Calculated properties

SrNiSi in P4/nmm, no. 129, neutral strontium vacancy (V_Sr), supercell of 24 atoms
functional: hybrid DFT (HSE06)
electronic DOS in a window of about ±0.4 eV centered on the Fermi energy: 0.557 states/eV per atom

Sc6S5 in C2/m, no. 12, neutral native sulfur interstitial (S_i), supercell of 33 atoms
functional: hybrid DFT (HSE06)
electronic DOS in a window of about ±0.4 eV centered on the Fermi energy: 0.425 states/eV per atom